Computed values

compound  symmetry  system  theory  remark  result
W₂N  I4₁/amd  calcium incorporated on the tungsten sublattice (Ca_W)  RPBE on r2SCAN geometries  not checked against measurements; the host's order may not be its lowest  defect formation energy of dissolved Ca, chemical potentials fixed by bulk Ca and bulk W -0.47 eV
V2N  P-31m  Cr on V's site, rich limits set by the pure elements or spontaneous vacancies, ignoring other compounds  PBEsol on r2SCAN geometries  not checked against measurements  solution energy of Cr under V-rich conditions, relative to bulk Cr 0.91 eV; solution energy of Cr under N-rich conditions, relative to bulk Cr -0.78 eV
Ti₂AlN  P6₃/mmc  zinc incorporated on the nitrogen sublattice (Zn_N)  optB86b-vdW on r2SCAN geometries  not checked against measurements  defect formation energy of dissolved Zn, chemical potentials set by bulk Zn and N₂ 7.55 eV
NiSi₂  Fm3̄m  O at a vacancy trap on the Ni sublattice, O coordinated by 2 Si, vacancy formation energy included, O referenced to O₂ gas and removed Ni to elemental Ni  r2SCAN+rVV10 on rescaled r2SCAN geometries  not checked against measurements  solution energy E_sol excluding zero-point energy 0.31 eV; solution energy E_sol with r²SCAN ZPE 0.35 eV
ZrC  Fm-3m  Zn on C's site  r²SCAN  not checked against measurements  heat of solution of zinc (references: bulk Zn, diamond-phase carbon) 3.29 eV
added Ti atom in a-SiCN:H (H content 39 at.%)  -  q = +3 e, Fermi level in mid-gap, arithmetic mean over the global-minimum sites of the cells  DD-PBE0 on r2SCAN geometries  not checked against measurements; the glass is a bond-switching model; the glass settled further in some cells  solution energy (atomic Ti reference) -0.33 eV
Ti₅Si₃  P6₃/mcm  H at a vacancy trap on the Si sublattice, H coordinated by 3 Ti, vacancy formation energy included, H referenced to H₂ gas and removed Si to elemental Si  PBEsol on rescaled r2SCAN geometries  not checked against measurements  solution energy E_sol excluding zero-point energy 3.09 eV; solution energy E_sol with r²SCAN ZPE 3.15 eV
titanium interstitial in amorphous Al₃O₃N  -  q = +2 e, Fermi level in mid-gap, arithmetic mean over the global-minimum sites of the cells  r²SCAN  not checked against measurements; a learned potential made the glass  insertion energy relative to bulk Ti 0.00 eV; solution energy (atomic Ti reference) -4.65 eV